Computed values

With DD-PBE0+SOC, we obtain for LiAgGa2S4 (I-42m) a calculated smallest direct gap of 2.826 eV. Calculations on BaAl2Si2O8 (P-3, no. 147) with HSE yield a calculated bandgap of 6.7 eV. Calculations on fcc Ag (-1.5% (111) biaxial strain) with r²SCAN yield a phonon-limited basal-plane resistivity at room temperature of 1.613 uOhm cm, a phonon-limited electrical resistivity ρc at room temperature of 1.712 uOhm cm, a dimensionless electron–phonon coupling λel-ph of 0.132 and a mean free path le of conduction electrons at room temperature of 52.96 nm. In experiments on unstrained Ag (Fm-3m), the resistivity is 1.62 μΩ cm (300 K, conductivity) and the electron–phonon coupling constant is 0.1 (point-contact (transport-like) lambda, free-electron model, point-contact spectroscopy). In experiments on unstrained Ag (cubic, Fm-3m), the resistivity is 1.59 μΩ cm (293 K). Calculations on In2Ga3As2Sb3 (R3m) (+1% biaxial strain in the (10-10) plane) with r²SCAN (remark: without LO-TO splitting) yield a top zone-centre optical mode of 246 cm^-1.